Calculated properties

HSE06 gives Lu₃Te₂SeH₃ (R32) an alloy formation enthalpy from the P-6m2 parent compounds LuTeH and LuSeH of 24.20 meV per atom.